1. Bi2 Fe1 Ga1 O6 (R3): r2SCAN+U (remark: with spin-orbit coupling) ΔE vs. competing phases 44 meV/atom